Calculated properties

pristine Ru(0001), reaction Ru(EtCp)2 → C14H17Ru* + H* (by C-H scission; Ru(EtCp)2 = bis(ethylcyclopentadienyl)ruthenium) at a full inhibitor layer of acetone (bound by acetone → C3H5O* + ½ H2; 4.4 per nm²), simulation cell cross-section 1.57 nm²
functional: r2SCAN+rVV10
remark: a spectator ligand has slipped on or left its metal; an unconfirmed saddle; the inhibitors move aside, over an unknown barrier
transition-state Bader charge of the reacting Ru atom: 0.13 e
transition-state Bader charge of the reacting C atom: -0.30 e
transition-state Bader charge of the reacting H atom: -0.02 e

Si<sub>0.5</sub>Ge<sub>0.5</sub>(100) whose mixed Si-Ge dimers bear OH on Si and H on Ge, on alternating sides of the row, reaction MoO2Cl2 → MoOCl2(H)* + O* (in which the surface's Si-Ge bond parts, with what it took from the surface in brackets) at a full inhibitor layer of (dimethylamino)trimethylsilane (bound by SiMe3(NMe2) + H* → SiC3H9* + C2H7N; 3.3 per nm²), less one molecule per cell,, simulation cell cross-section 1.22 nm²
functional: rev-vdW-DF2//r2SCAN+rVV10
remark: not checked against measurements; one random arrangement of the alloy; other bonds change too
ΔE, separated reactants → adsorbed products: -0.78 eV

pristine W(110), Mo(C6H6)2 adsorbed on a full inhibitor layer of aniline (bound by aniline → C6H6N* + ½ H2; 2.7 per nm²), surface cell area 1.48 nm², p = 10 Pa
functional: transition-state theory on optB88-vdW//r2SCAN+rVV10
remark: not checked against measurements; a structure isn't fully relaxed; with estimated vibrations
log₁₀ of the equilibrium fractional surface coverage of the undissociated molecule at 250 °C, reactions excluded: -4.8

TiN(111), with a full layer of O in the places of the next N, and H on one O in three, reaction O-H* + Ru(C6H6)(chd) → O-Ru(chd)(C6H6·H)* (Ru(C6H6)(chd) = (benzene)(1,3-cyclohexadiene)ruthenium), 0.93 nm² cell
functional: optB88-vdW//r2SCAN+rVV10
remark: not checked against measurements
ΔE, separated reactants → adsorbed products: 0.47 eV

2×1 reconstruction of Si(100) with one NH<sub>2</sub> and one H coadsorbed on each dimer and NH<sub>2</sub> at the same end of every dimer in a row, reaction N-H* + HfCl4 → N-HfCl3* + HCl, simulation cell cross-section 1.18 nm²
functional: ωB97M-V//r2SCAN+rVV10
remark: not checked against measurements; the adsorbed by-product has given its proton to another atom
ΔE, separated reactants → adsorbed products: -0.73 eV
E<sub>des</sub> of the gaseous product: 1.10 eV

bare Cu(111), reaction Ru(EtCp)(dmpd) → Ru(dmpd)* + EtCp* (Ru(EtCp)(dmpd) = (2,4-dimethylpentadienyl)(ethylcyclopentadienyl)ruthenium) at a full inhibitor layer of aniline (bound by aniline → C6H6N* + ½ H2; 5.4 per nm²), 1.48 nm² cell, gas at 10 Pa
functional: transition-state theory on optB88-vdW//r2SCAN+rVV10
remark: not checked against measurements; a surface atom is drawn up, over an unknown barrier; from a constrained structure, not a true saddle; with estimated vibrations
activation energy of the reaction from the adsorbed state, from the local Arrhenius slope at 250 °C: 2.90 eV
common logarithm of the forward reaction rate coefficient (per second, from the adsorbed state) at 250 °C: -14.3
log10 of the fraction of impinging molecules that react at 250 °C: -27.9

amorphous Si3N4 with 4.3 NH2 and 4.3 NH per nm², reaction N-H* + HfCp(NMe2)3 → N-Hf(C5H5)(NMe2)2* + HNMe2 (HfCp(NMe2)3 = (cyclopentadienyl)tris(dimethylamido)hafnium) at a full inhibitor layer of octylphosphonic acid (bound by OctPO3H2 + NH2* → PC8H18O3* + NH3; 4.3 per nm²), 1.16 nm² cell, gas at 10 Pa
functional: transition-state theory on rev-vdW-DF2//r2SCAN+rVV10
remark: not checked against measurements; from a constrained structure, not a true saddle; its edge-sharing tetrahedra may be unusually reactive; one patch of a glass that a learned potential made; other bonds change too; the slab has a lower form; with estimated vibrations
common logarithm of the forward reaction rate coefficient (per second, from the adsorbed state) at 250 °C: -131.4

amorphous HfO<sub>2</sub> surface with 6.7 OH per nm², after dissociative adsorption Mo(cht)(CO)<sub>3</sub> → Mo(cht)(CO)<sub>2</sub>* + CO, reaction Mo(cht)(CO)2* + H2 → Mo(cht)(CO)(H2)* + CO (with further changes of bonds), simulation cell cross-section 1.19 nm²
functional: ωB97M-V//r2SCAN+rVV10
remark: not checked against measurements; a higher saddle may lie on the way; a lower path may exist; one patch of a glass that a learned potential made; the precursor's own reaction is doubtful; the reference surface relaxed to a lower form; the surface rearranged as it relaxed
activation energy from the adsorbed state: 2.29 eV
apparent barrier (transition state vs. separated reactants): 2.17 eV